Computed values

| compound | symmetry | case | theory | remark | result |
|---|---|---|---|---|---|
| trigonal yttrium oxyfluoride | - | Ru interstitial | HSE06 | a lower state may be missing; less sure for a partly filled d or f shell; the host's gap may be too narrow; this method missed its lab check | transition level ε(+3/+2) measured from the VBM 1.98 eV; transition level ε(+3/+2) measured down from the CBM 4.65 eV; transition level ε(+2/+1) measured from the VBM 4.01 eV; transition level ε(+2/+1) measured down from the CBM 2.62 eV; transition level ε(+1/0) measured from the VBM 4.66 eV; donor ionization energy (+1/0) 1.97 eV |
| monoclinic hafnia | P2<sub>1</sub>/c, #14 | Au interstitial | r2SCAN with HSE06 band edges | a lower state may be missing; spin-orbit coupling matters here, and is left out; less sure for a partly filled d or f shell; the carriers may be the host's own; a charge may not be stable; the host's gap may be too narrow | transition level ε(+2/+1) measured from the VBM 2.08 eV; transition level ε(+2/+1) measured down from the CBM 3.60 eV |
| 3R-MoS2 | R3m | Ni on Mo's site | r2SCAN+rVV10 with HSE06 band edges | less sure for a partly filled d or f shell; this method missed its lab check | acceptor ionization energy (0/-1) 0.58 eV; transition level ε(0/-1) measured down from the CBM 0.85 eV |
| adsorbed H atom adjacent to vanadium substituting for W in an isolated 2H-WS<sub>2</sub> monolayer | - | - | r2SCAN+rVV10 + spin-orbit coupling | the same atoms are lower as another defect; such values missed their lab check | acceptor ionization energy (0/-1) 1.57 eV; transition level ε(0/-1) measured down from the CBM 0.15 eV; absolute (0/-1) transition level (vacuum level = 0) -4.16 eV |